First-principles data

Within optB86b-vdW, a 5-layer stack of WSe2 in AbA CaC AcA CaC AbA stacking (sites lettered from the bottom, anions in capitals) (remark: not checked against measurements) is found to have a VBM relative to the vacuum level above of -5.099 eV and a conduction band edge E<sub>c</sub> relative to the vacuum level on the upper side of -4.036 eV.